DFT results

FrRuCl4F2 (space group P-1) | LDA (remark: not the ground state; doubtful: it includes the strain energy of another functional's geometry) | energy of mixing ΔE<sub>mix</sub> (reference states: FrRuF<sub>6</sub> and FrRuCl<sub>6</sub>, both in space group R-3): 20.39 meV atom⁻¹